First-principles data

Ba2AgAs (Fm-3m), at 300 K by r2SCAN+rVV10 -> frequency ω at which the normalized cumulative κ$_{L}$ of 100 nm grains reaches 50% 54 cm-1, frequency ω at which the normalized cumulative κ$_{L}$ of 100 nm grains reaches 90% 98 cm-1
MnCrSb2O8 (Cmmm), at 600 K by r2SCAN+U -> frequency ω at which the normalized cumulative κ$_{L}$ of 100 nm grains reaches 50% 134 cm-1, frequency ω at which the normalized cumulative κ$_{L}$ of 100 nm grains reaches 90% 319 cm-1
Ba$_{3}$Sc$_{2}$O$_{5}$F$_{2}$ (I4/mmm, tetragonal), calculated at 300 K by r²SCAN -> frequency ω at which the normalized cumulative κ$_{L}$ of 100 nm grains reaches 50% 97 cm-1, frequency ω at which the normalized cumulative κ$_{L}$ of 100 nm grains reaches 90% 350 cm-1
Ga7S10 (R32), at 600 K by r²SCAN -> frequency ω at which the normalized cumulative κ$_{L}$ of 100 nm grains reaches 50% 37 cm-1, frequency ω at which the normalized cumulative κ$_{L}$ of 100 nm grains reaches 90% 77 cm-1
K$_{2}$ZrGe$_{2}$O$_{7}$ (C2/c, monoclinic), calculated at 600 K by r²SCAN -> frequency ω at which the normalized cumulative κ$_{L}$ of 100 nm grains reaches 50% 65 cm-1, frequency ω at which the normalized cumulative κ$_{L}$ of 100 nm grains reaches 90% 328 cm-1
ZnMnCr$_{4}$S$_{8}$ (F$\bar{4}$3m, cubic), calculated at 600 K by r²SCAN -> frequency ω at which the normalized cumulative κ$_{L}$ of 100 nm grains reaches 50% 76 cm-1, frequency ω at which the normalized cumulative κ$_{L}$ of 100 nm grains reaches 90% 185 cm-1
Mg$_{3}$SeS$_{2}$ (Immm, orthorhombic), calculated at 300 K by r²SCAN -> frequency ω at which the normalized cumulative κ$_{L}$ of 100 nm grains reaches 50% 105 cm-1, frequency ω at which the normalized cumulative κ$_{L}$ of 100 nm grains reaches 90% 241 cm-1
SiAsTe$_{3}$ (R$\bar{3}$, rhombohedral), calculated at 300 K by r2SCAN+rVV10 -> frequency ω at which the normalized cumulative κ$_{L}$ of 100 nm grains reaches 50% 31 cm-1, frequency ω at which the normalized cumulative κ$_{L}$ of 100 nm grains reaches 90% 71 cm-1